Simulation summary

Q: What does PBEsol give for Nb9Te17Se in Cm?
A: The density of electronic states g(E) within roughly 0.4 eV on either side of the Fermi level is 0.415 states/eV per atom.